r²SCAN+rVV10 gives BaLaMnSe3 (Cmcm, #63) an EFG tensor eigenvalue Vzz for Ba of 3.42 ×10²¹ V/m², a Ba quadrupolar asymmetry parameter ηQ of 0.95, a size of the Ba NMR quadrupolar coupling CQ of 19.5 MHz, a highest Ba NQR frequency of 11.1 MHz, an EFG tensor eigenvalue Vzz for La of 3.98 ×10²¹ V/m² and a La quadrupolar asymmetry parameter ηQ of 0.29.

DFT-r2SCAN gives MgRh2RuO6 (R3, #146) a bulk modulus divided by modulus of rigidity of 2.58, a longitudinal sound velocity of 6.94 km/s, a vt of 3.51 km/s, a mean acoustic wave velocity of 3.93 km/s, a TD of 535 K and a minimum lattice contribution to the thermal conductivity of 1.6 W/mK.

DFT-r2SCAN predicts that Zn5Ga4 (I4/mmm, #139) has a bare intraband plasma frequency ħω_p of 9.59 eV, a smallest eigenvalue of the unscreened plasma frequency tensor of 9.04 eV, a lowest bulk plasmon energy of 13.05 eV, a Q_LSP (−ε′/ε″) at 633 nm of 1.5, a solar-weighted absorptance of an optically thick sample of 13 % and a daylight transmission at 10 nm thickness of 10 %.

r²SCAN+rVV10 gives Cs8Br3Cl4F (C2/m, #12) a Bader partial charge averaged over Cs sites of 0.85 e, a Bader partial charge averaged over Br sites of -0.82 e, a Bader partial charge averaged over Cl sites of -0.86 e and a Bader partial charge averaged over F sites of -0.90 e.

r²SCAN+U gives CsLiPuBr6 (P-31c, #163) a fully spin-polarised energy range at the top of the valence band of 0.06 eV and a spin splitting between the conduction band edges of 1.19 eV.

r²SCAN+U gives Sr2CrMoO6 (C2/m, #12) a net magnetization of 0.00 Bohr magnetons per atom.

DFT-r2SCAN gives BaPdPtAs2 (I4/mmm) a width of the energy range where the principal components of Re ε differ in sign of 0.00 eV and an interband ε2 averaged over 800–2500 nm of 22.

DFT-r2SCAN predicts that Sc7Au2S2 (Imm2, #44) has a minimum scandium–sulfur bond distance d_min of 2.67 Å and a minimum scandium–gold bond distance d_min of 2.69 Å.